Calculated properties

compound, space group, method, remark, result, observed
strontium calcium tungsten nitride (Sr₂CaWN₄), Pmn2₁, r²SCAN, -, high-frequency relative permittivity 4.63; ε_ion 5.49; refractive index 2.15; Δn 0.037; below-bandgap Fresnel reflectance 0.134; electronic polarisability 19.4 Å³ per formula unit, -
strontium aluminum carbide (SrAl₂C₂), P3̄m1, HSE, -, high-frequency relative permittivity 8.01; refractive index 2.83; Δn 0.152; below-bandgap Fresnel reflectance 0.228; electronic polarisability 11.8 Å³ per formula unit, -
BaSrSeS, R3m, r2SCAN and r2SCAN+rVV10, -, high-frequency relative permittivity 4.60; ε_ion 6.70; refractive index 2.14; Δn 0.002; below-bandgap Fresnel reflectance 0.132; electronic polarisability 16.4 Å³ per formula unit, -
calcium rhodium oxide (Ca₄RhO₆), R3̄c, HSE, -, high-frequency relative permittivity 4.54; refractive index 2.13; Δn 0.007; below-bandgap Fresnel reflectance 0.130; electronic polarisability 17.9 Å³ per formula unit, -
La6MgGe2Se14, P3, HSE, -, high-frequency relative permittivity 7.26; refractive index 2.69; Δn 0.035; below-bandgap Fresnel reflectance 0.210; electronic polarisability 98.5 Å³ per formula unit, -
Zn2SiO4, Pbca, r²SCAN, -, high-frequency relative permittivity 3.19; ε_ion 4.89; refractive index 1.79; Δn 0.027; below-bandgap Fresnel reflectance 0.080; electronic polarisability 8.12 Å³ per formula unit, "Zn2SiO4 (rhombohedral, R-3): size of the birefringence = 0.02; Zn2SiO4 (willemite): refractive index = 1.691 (natural mineral)"
La₃SbS₆, Cmc2₁, r2SCAN and r2SCAN+rVV10, has imaginary modes, high-frequency relative permittivity 6.99; refractive index 2.64; Δn 0.293; below-bandgap Fresnel reflectance 0.203; electronic polarisability 43.1 Å³ per formula unit; highest LO frequency of the IR-active modes 340 cm⁻¹, -
Ba₄Cr₂WMoO₁₂, R3̄m, HSE, -, high-frequency relative permittivity 5.46; refractive index 2.34; Δn 0.001; below-bandgap Fresnel reflectance 0.161; electronic polarisability 37.1 Å³ per formula unit, -
CuSeF, C2/m, HSE, -, high-frequency relative permittivity 8.04; refractive index 2.83; Δn 1.568; below-bandgap Fresnel reflectance 0.229; electronic polarisability 7.93 Å³ per formula unit, -
C₁₂H₂₂CaO₁₄, C2, HSE, -, high-frequency relative permittivity 2.45; refractive index 1.56; Δn 0.074; below-bandgap Fresnel reflectance 0.048; electronic polarisability 30.7 Å³ per formula unit, -
yttrium indium chloride (Y₂InCl₇), Pnma, HSE, -, high-frequency relative permittivity 3.39; refractive index 1.84; Δn 0.061; below-bandgap Fresnel reflectance 0.088; electronic polarisability 28.5 Å³ per formula unit, -
barium gallium selenide (BaGa₂Se₄), I422, HSE, -, high-frequency relative permittivity 5.40; refractive index 2.32; Δn 0.259; below-bandgap Fresnel reflectance 0.159; electronic polarisability 28.3 Å³ per formula unit, -
bismuth manganese indium oxide (Bi₂MnInO₆), P1, HSE, -, high-frequency relative permittivity 5.43; refractive index 2.33; Δn 0.184; below-bandgap Fresnel reflectance 0.160; electronic polarisability 19.4 Å³ per formula unit, -
potassium niobium sulfide (K₃NbS₄), Pnma, r2SCAN and r2SCAN+rVV10, -, high-frequency relative permittivity 3.71; ε_ion 4.29; refractive index 1.93; Δn 0.043; below-bandgap Fresnel reflectance 0.100; electronic polarisability 26.0 Å³ per formula unit, -
barium zinc oxide (BaZnO₂), P3₁21, r²SCAN, -, high-frequency relative permittivity 3.88; ε_ion 9.72; refractive index 1.97; Δn 0.012; below-bandgap Fresnel reflectance 0.106; electronic polarisability 7.85 Å³ per formula unit, -
silver titanium oxide (Ag₂Ti₄O₉), C2/m, HSE, -, high-frequency relative permittivity 4.76; refractive index 2.18; Δn 0.029; below-bandgap Fresnel reflectance 0.138; electronic polarisability 24.7 Å³ per formula unit, -
K2CN2, C2/m, HSE, -, high-frequency relative permittivity 2.58; refractive index 1.60; Δn 0.263; below-bandgap Fresnel reflectance 0.054; electronic polarisability 7.36 Å³ per formula unit, -
BaCo(PO₄)₂, R3̄, HSE, -, high-frequency relative permittivity 4.24; refractive index 2.06; Δn 0.174; below-bandgap Fresnel reflectance 0.120; electronic polarisability 18.0 Å³ per formula unit, -
CaSeO₄, I4₁/a, HSE, -, high-frequency relative permittivity 2.99; refractive index 1.73; Δn 0.020; below-bandgap Fresnel reflectance 0.072; electronic polarisability 7.08 Å³ per formula unit, -
CdMoO₂(PO₄), P2₁/c, r2SCAN+U and HSE06, -, high-frequency relative permittivity 3.50; ε_ion 6.52; refractive index 1.87; Δn 0.050; below-bandgap Fresnel reflectance 0.092; electronic polarisability 12.6 Å³ per formula unit, -
barium holmium zinc oxide (BaHo₂ZnO₅), Pnma, r²SCAN, -, high-frequency relative permittivity 4.21; ε_ion 14.4; refractive index 2.05; Δn 0.020; below-bandgap Fresnel reflectance 0.119; electronic polarisability 15.1 Å³ per formula unit, -
Cu₂CdGeSe₂S₂, C2, HSE, -, high-frequency relative permittivity 7.51; refractive index 2.74; Δn 0.094; below-bandgap Fresnel reflectance 0.217; electronic polarisability 27.9 Å³ per formula unit, -
rubidium gold fluoride (RbAuF₄), I4/mcm, r²SCAN, -, high-frequency relative permittivity 2.24; ε_ion 2.01; refractive index 1.50; Δn 0.053; below-bandgap Fresnel reflectance 0.040; electronic polarisability 7.96 Å³ per formula unit, -
potassium gold sulfide (KAuS), Cmcm, r2SCAN and r2SCAN+rVV10, -, high-frequency relative permittivity 4.55; ε_ion 3.66; refractive index 2.13; Δn 0.530; below-bandgap Fresnel reflectance 0.131; electronic polarisability 10.2 Å³ per formula unit, -